We ran r²SCAN on an O atom (neighbours Zn at 2.01 Å (which has 4 O), In at 2.12 Å (5 O), In at 2.15 Å (5 O), Ga at 2.19 Å (4 O); 3.83 Å from the defect) at an O vacancy holding one H (charge -1; as H on metal; the missing O was bonded to 2 In and 1 Zn; nearest metals In at 1.8 Å, In at 1.9 Å, Zn at 2.2 Å, Ga at 2.8 Å and Ga at 3.0 Å) in amorphous InGaZnO4 (remark: such values missed their lab check; a learned potential made the glass; the structure isn't a minimum in HSE06; it may ionize in a larger cell; metals trap two of the electrons, and in HSE06 such forms are almost never as stable as charge +1) and found that its quadrupole coupling C_Q of ¹⁷O is 2.68 MHz and its field-gradient asymmetry η is 0.20.

When an O atom (neighbours In at 2.09 Å (which has 6 O), In at 2.18 Å (5 O), In at 2.23 Å (6 O); 3.17 Å from the defect) at an O vacancy holding one H (charge -1; as H on metal; the missing O was bonded to 2 In and 1 Ga; nearest metals Ga at 1.9 Å, In at 2.3 Å, In at 2.5 Å, In at 3.6 Å and Ga at 3.7 Å) in a-In-Ga-O (cation ratio In:Ga = 1:1) is calculated with HSE06 on r²SCAN geometries (remark: such values missed their lab check; a learned potential made the glass; it may ionize in a larger cell; metals trap two of the electrons, and in HSE06 such forms are almost never as stable as charge +1), the quadrupole coupling C_Q of ¹⁷O is 4.40 MHz and the field-gradient asymmetry η is 0.77.

We ran HSE06 on r²SCAN geometries on an O atom (bonded to 2 In and 1 Ga; 3.39 Å from the defect) at interstitial H (charge -1; as a hydroxyl; nearest metals Ga at 2.4 Å, Ga at 2.5 Å, Ga at 2.6 Å, Ga at 2.6 Å and In at 2.8 Å) in amorphous In-Ga oxide (In:Ga = 1:2) (remark: such values missed their lab check; a learned potential made the glass; metals trap two of the electrons, and in HSE06 such forms are almost never as stable as charge +1; includes a lasting rearrangement of the glass) and found that its quadrupole coupling C_Q of ¹⁷O is 3.50 MHz.

When an O atom (bonded to 1 In and 2 Ga at 1.88 to 2.21 Å) in a-In–Ga–Zn–O with cation ratio In:Ga:Zn = 2:3:1 (pristine structure from quench run 3) is calculated with r²SCAN with semicore states (remark: such values missed their lab check; a learned potential made the glass), the quadrupole coupling C_Q of ¹⁷O is 3.82 MHz.